Calculated properties

* orthorhombic CaPtCd (space group #62), at the r2SCAN equilibrium geometry, lattice constants ordered b < a < c: LAK G/A (ballistic) across (001) 0.429 ×10¹⁵ S/m², G/A (ballistic) across (100) 0.382 ×10¹⁵ S/m², G/A (ballistic) across (010) 0.396 ×10¹⁵ S/m², G/A (ballistic) across (110) 0.425 ×10¹⁵ S/m², G/A (ballistic) across (101) 0.394 ×10¹⁵ S/m², G/A (ballistic) across (011) 0.425 ×10¹⁵ S/m²